Computed values

According to rev-vdW-DF2//r2SCAN+rVV10, Br₂ on Si(100)-(2×1) where every dimer carries one OH on one atom and one H on the other, the OH always on the same side of the row (coverage 0.85 per nm², reacted: split into 2 × Br (on Si), 1 Br-Br bond opened) (remark: not checked against measurements; other products may be lower) has a reaction energy for chemisorption from the gas, with reaction at the surface (negative = exothermic) of -2.61 eV.

According to rev-vdW-DF2, Sn(NMe2)4 adsorbed on Ru(0001), with a full layer of H in fcc hollows (coverage 0.99 per nm², reacted: split into SnC6H18N3 (on Ru) and C2H7N (with H from the surface, unbound), 1 Sn-N bond opened) (remark: not checked against measurements; other products may be lower) has a reaction energy for chemisorption from the gas, with reaction at the surface (negative = exothermic) of -2.04 eV.

According to HSE06-D3//r2SCAN+rVV10, SiH₂Cl₂ on fluorinated β-Ga₂O₃(010) (2.9 terminal F and 8.7 bridging F per nm²) (coverage 0.73 per nm², reacted: split into SiH2FCl (with F from the surface, unbound) and Cl (on Ga), 1 Si-Cl bond opened) (remark: not checked against measurements; the surface is metastable, as it has a lower form; other products may be lower) has a reaction energy for chemisorption from the gas, with reaction at the surface (negative = exothermic) of -1.14 eV.

At the vdW-DF2 level, SiMe3F adsorbed on bare Co(0001) (coverage 1.19 per nm², reacted: split into SiC2H6F (on Co) and CH3 (on Co), 1 Si-C bond opened) (remark: the same calculation in r2SCAN+rVV10 missed its lab check; other products may be lower) shows a reaction energy for chemisorption from the gas, with reaction at the surface (negative = exothermic) of 0.24 eV.

At the RPBE-D3//r2SCAN+rVV10 level, Ta(NtBu)(NEt2)3 adsorbed on amorphous Al2O3 with 7.2 OH per nm² (coverage 0.45 per nm², reacted: TaC16H41N4 (with H2 from the surface, on O)) (remark: not checked against measurements; one small patch, and a learned potential made the glass; the surface is metastable, as it has a lower form; other products may be lower) shows a reaction energy for chemisorption from the gas, with reaction at the surface (negative = exothermic) of -2.08 eV.

According to HSE06-D3//r2SCAN+rVV10, Si2Cl6 adsorbed on AlN(0001), with NH2 on three in four of the top Al atoms and NH3 on the rest (coverage 1.00 per nm², reacted: split into Si2NH2Cl5 (with NH2 from the surface, unbound) and Cl (on Al), 1 Si-Cl bond opened) (remark: not checked against measurements; the slab has an unscreened polarization field; other products may be lower) has a reaction energy for chemisorption from the gas, with reaction at the surface (negative = exothermic) of -1.62 eV.

According to rev-vdW-DF2//r2SCAN+rVV10, CF₂ on bare C-type (bixbyite) Y₂O₃(111) (coverage 0.52 per nm², reacted: split into CO (with O from the surface, on Y) and 2 × F (on Y), 2 C-F bonds opened) (remark: not checked against measurements; other products may be lower) has a reaction energy for chemisorption from the gas, with reaction at the surface (negative = exothermic) of -5.56 eV.

According to rev-vdW-DF2, Zr(NMe2)4 adsorbed on bare W(110) (coverage 0.88 per nm², reacted: split into ZrC8H23N4 (on W) and H (on W), 2 C-H bonds opened and 1 Zr-H bond formed) (remark: the same calculation in r2SCAN+rVV10 missed its lab check; other products may be lower) has a reaction energy for chemisorption from the gas, with reaction at the surface (negative = exothermic) of -4.49 eV.